m-HfO2, N-Cu pair (N_O–Cu_i), charge +1, spin 1/2, on the O site with 3 Hf at a mean 2.08 Å, about C1 symmetry, nucleus: Hf with 6 O at 2.03 to 2.31 Å and 1 N at 2.09 Å, 3.19 Å from the atom with the most spin by r2SCAN on HSE06 geometries (remark: hardly checked against measurements for such a metal; the isotropic part lacks core polarization) -> A_iso(¹⁷⁷Hf) -7.04 MHz, ¹⁷⁷Hf dipolar HFC A_dip (A∥ = A_iso + 2A_dip) 0.30 MHz